Q: What does r²SCAN+rVV10 give for Rb2Pr2USe6 (C2/m)?
A: The Se 4p electron count per atom (filled states) is 4.7 and the Se 4p-band center vs. VBM (occupied states) is -2.14 eV.

Task: estimate the r2SCAN meta-GGA result for Al3Co (P4_2/mnm).
Answer: V/N 15.0 Å^3/atom